Calculated properties

Calculations on AgCuBr2 (space group P-4m2) (on the lattice of AgCuCl2) with PBE+D3(BJ) yield an average nearest-neighbour interatomic distance of 2.595 Å and an average nearest-neighbor distance at the 4-coordinate Br site of 2.595 Å. Calculations on Zr$_3$VN$_4$ (space group Pm$\bar{3}$m) (biaxially strained by +1% in the (001) plane, cell otherwise fixed) with GGA-PBE yield an average nearest-neighbour interatomic distance of 2.260 Å, a d$_{min}$(V–first shell) of 2.260 Å and a maximum distance from V to its first-shell neighbors of 2.283 Å. With r²SCAN, we obtain for HfMo3N4 (space group P-3m1) (-4.5% biaxial strain in the (0001) plane, other dimensions held) an average nearest-neighbour interatomic distance of 2.131 Å, a d$_{min}$(N–first shell) of 2.117 Å and a maximum distance from N to its first-shell neighbors of 2.202 Å. Calculations on titanium aluminide (space group P$\bar{6}$m2) (biaxially strained by +3% in the (0001) plane, cell otherwise fixed) with GGA-PBE yield an average nearest-neighbour interatomic distance of 2.885 Å, a d$_{min}$(Al–first shell) of 2.885 Å and a maximum distance from Al to its first-shell neighbors of 2.966 Å. With GGA-PBEsol, we obtain for ordered CdS$_{0.25}$Se$_{0.5}$Te$_{0.25}$ (space group Pmm2) (+2% strain along [010], no Poisson relaxation) an average nearest-neighbour interatomic distance of 2.643 Å, a d$_{min}$(Se–first shell) of 2.653 Å and a maximum distance from Se to its first-shell neighbors of 2.666 Å. Calculations on a sheet of CuSnO2 (+1.6% uniaxial strain in its plane, at right angles to a shortest lattice vector, other dimensions held) with GGA-PBEsol yield an average nearest-neighbour interatomic distance of 2.008 Å, an out-of-plane distance between the outermost atoms of 1.495 Å, a d$_{min}$(Cu–first shell) of 1.926 Å and a maximum distance from Cu to its first-shell neighbors of 1.951 Å. Calculations on SnCdO$_2$ (space group P4mm) (lattice fixed to that of SnZnO$_2$) with PBE+D3(BJ) yield an average nearest-neighbour interatomic distance of 2.197 Å and an average nearest-neighbor distance at the 4-coordinate Cd site of 2.240 Å. Calculations on ordered Li$_{0.5}$K$_{0.5}$F (space group P4/mmm) (lattice fixed to that of LiAgF$_2$) with GGA-PBE yield an average nearest-neighbour interatomic distance of 2.377 Å and an average nearest-neighbor distance at the 6-coordinate K site of 2.396 Å. With GGA-PBE, we obtain for ordered VNiSn$_{0.25}$Si$_{0.75}$ (space group P$\bar{4}$3m) (-2.4% strain along [111], no Poisson relaxation) an average nearest-neighbour interatomic distance of 2.341 Å, a d$_{min}$(V–first shell) of 2.248 Å and a maximum distance from V to its first-shell neighbors of 2.465 Å. With GGA-PBE, we obtain for HfNb$_3$S$_8$ (space group I$\bar{4}$2m) (lattice fixed to that of HfZr$_3$S$_8$) an average nearest-neighbour interatomic distance of 2.514 Å and a mean distance between the Nb site and its first-shell neighbors of 2.602 Å. With GGA-PBE, we obtain for ordered LuInAl$_{0.5}$Ga$_{0.5}$N$_3$ (space group Pm) (lattice fixed to that of Sc$_2$In$_2$AlGaN$_6$) an average nearest-neighbour interatomic distance of 2.180 Å and an average nearest-neighbor distance at the 6-coordinate Lu site of 2.280 Å. With GGA-PBEsol, we obtain for Co$_2$HfSi$_2$ (space group I4/mmm) (biaxially strained by +1.6% in the (001) plane, cell otherwise fixed) an average nearest-neighbour interatomic distance of 2.373 Å, a d$_{min}$(Hf–first shell) of 2.902 Å and a maximum distance from Hf to its first-shell neighbors of 3.039 Å. With r²SCAN, we obtain for Hf$_2$TaNb$_2$C$_5$ (space group C2/m) (+2.25% [100]/[010] shear strain) an average nearest-neighbour interatomic distance of 2.235 Å, a d$_{min}$(Ta–first shell) of 2.218 Å and a maximum distance from Ta to its first-shell neighbors of 2.262 Å. Calculations on MgHgSeTe (space group Pmm2) (on the lattice of MgMnSeTe) with r²SCAN yield an average nearest-neighbour interatomic distance of 2.603 Å and an average nearest-neighbor distance at the 4-coordinate Hg site of 2.705 Å. Calculations on TiAgAl$_2$ (space group P3m1) (lattice fixed to that of TiNiAl$_2$) with GGA-PBE yield an average nearest-neighbour interatomic distance of 2.648 Å and an average nearest-neighbor distance at the 12-coordinate Ag site of 2.774 Å. With PBE+D3(BJ), we obtain for ordered HfS$_{0.5}$SeTe$_{0.5}$ (space group P3m1) (biaxially strained by +2.4% in the (0001) plane, cell otherwise fixed) an average nearest-neighbour interatomic distance of 2.676 Å, a d$_{min}$(Te–first shell) of 2.884 Å and a maximum distance from Te to its first-shell neighbors of 2.884 Å. Calculations on Ni2HfTiO6 (space group R3) (+1.6% biaxial strain in the (0001) plane, other dimensions held) with r²SCAN yield an average nearest-neighbour interatomic distance of 1.984 Å, a d$_{min}$(Ni–first shell) of 2.057 Å and a maximum distance from Ni to its first-shell neighbors of 2.169 Å. Calculations on IrNiSi$_4$ (space group R$\bar{3}$m) (lattice fixed to that of CoNiSi$_4$) with GGA-PBEsol yield an average nearest-neighbour interatomic distance of 2.278 Å and an average nearest-neighbor distance at the 8-coordinate Ir site of 2.357 Å. With GGA-PBE, we obtain for Ga2Al3As5 (space group R3m) (-4.5% biaxial strain in the (10-10) plane, other dimensions held) an average nearest-neighbour interatomic distance of 2.400 Å, a d$_{min}$(Al–first shell) of 2.395 Å and a maximum distance from Al to its first-shell neighbors of 2.430 Å. With r²SCAN, we obtain for D023 ZrAl3 (space group I4/mmm) (+4.5% biaxial strain in the (001) plane, other dimensions held) an average nearest-neighbour interatomic distance of 2.933 Å, a d$_{min}$(Zr–first shell) of 2.911 Å and a maximum distance from Zr to its first-shell neighbors of 3.091 Å. With GGA-PBEsol, we obtain for Ba2La2CdO6 (space group I4/mmm) (on the lattice of Ba2La2MnO6) an average nearest-neighbour interatomic distance of 2.250 Å and an average nearest-neighbor distance at the 4-coordinate Cd site of 1.890 Å. Calculations on MnFe5Ni6 (space group P4/mmm) (-3% biaxial strain in the (001) plane, other dimensions held) with GGA-PBEsol yield an average nearest-neighbour interatomic distance of 2.385 Å, a d$_{min}$(Mn–first shell) of 2.385 Å and a maximum distance from Mn to its first-shell neighbors of 2.428 Å. Calculations on ordered Sn$_{0.375}$Ge$_{0.375}$Si$_{0.25}$ (space group Pmm2) (+2% strain along [010], no Poisson relaxation) with GGA-PBEsol yield an average nearest-neighbour interatomic distance of 2.551 Å, a d$_{min}$(Si–first shell) of 2.475 Å and a maximum distance from Si to its first-shell neighbors of 2.617 Å. With GGA-PBEsol, we obtain for PtCoNi2Si4 (space group Pm) (on the lattice of PtPdNi2Si4) an average nearest-neighbour interatomic distance of 2.322 Å and an average nearest-neighbor distance at the 10-coordinate Co site of 2.550 Å.